Calculated properties

Within r2SCAN, C diffusion along the Σ5 (310)[001] symmetric tilt grain boundary in fcc Rh (remark: this method missed its lab check) is found to have a segregation energy referenced to the solute's lowest-energy site in bulk Rh (negative values favor segregation) of -0.86 eV.